Calculated properties

Within r2SCAN+SOC, BaAu2GaGe [Cmme] is found to have a DOS within ~0.4 eV of E_F of 0.468 states/eV per atom.